Simulation summary

1. Co1 Ge1 S4 [P-1]: r2SCAN+rVV10 density 3.43 g/cm³, energy above competing phases 52 meV/atom, cohesive energy 3.96 eV/atom